Formula	Symmetry	Theory	Excess enthalpy over a mechanical mixture of F-43m GaSb and F-43m AlSb [meV atom⁻¹]
AlGaSb2	P-4m2	PBEsol+D3(BJ)	3.695